Computed values

Crystal & Symmetry & Case & Theory & Remark & Result \\
\hline
orthorhombic ordered CsMg₀.₅Cd₀.₅Sb₀.₇₅As₀.₂₅ & Fmm2 & at 0.5 GPa & DFT-r2SCAN & - & harmonic mean of the directional hole effective masses 0.441 m₀ \\
trigonal ordered Ga₀.₅Al₀.₅P₀.₅Sb₀.₅ & P3m1 & - & DFT (LDA) & without LO-TO splitting & highest phonon wavenumber at q = 0 (without LO–TO splitting) 423 cm-1 \\
trigonal Ba₂CaSe₃ & P-3m1 & - & DFT-PBEsol & - & compression modulus 43 GPa \\
Pd7Cu & I4/mmm & - & vdW-DF3-opt2 & - & average DOS within approximately ±0.2 eV of the Fermi level 1.551 states/eV per atom \\
tetragonal CaLaCd & I4mm & - & rMS-RPBEl & - & average DOS within approximately ±0.2 eV of the Fermi level 1.063 states/eV per atom; avg. Fermi velocity vF 2.619 10⁵ m/s \\
monoclinic AuAgSn₄ & C2/m & - & PET-OMat-S (machine-learned potential) & - & enthalpy of formation -0.1 eV atom⁻¹ \\
orthorhombic TaCr₅ & Cmmm & constrained to the VCr₅ lattice & DFT-PBEsol & - & avg. NN distance rNN 2.382 Å; Ta-site bond length averaged over the 8 nearest neighbours 2.495 Å \\
MgHg3SeTe3 & P3m1 & - & PET-MAD-S 1.6 (machine-learned potential) & - & lowest zone-center optical phonon frequency (negative if imaginary) 15.75 cm-1 \\
tetragonal La₂HfN₂S₂ & I4/mmm & - & MACE-MPA-0 (machine-learned potential) & - & enthalpy of formation -1.9 eV atom⁻¹ \\
orthorhombic RhCu₂Al₄ & Cmmm & - & MS2 & - & average DOS within approximately ±0.2 eV of the Fermi level 0.248 states/eV per atom \\
C10H10F6IN2P & C2/m & - & r2SCAN+D3(BJ) & doubtful & me* 2.45 m₀ \\
tetragonal ordered In₀.₅Ga₀.₅As₀.₅Sb₀.₅ & P4/mmm & at 0.5 GPa & DFT-PBEsol & - & V/N 23 Å³ per atom \\